[r2SCAN+rVV10] N6S5 in C2/c, (10-1) face: surface energy per unit area = 0.2 J m⁻²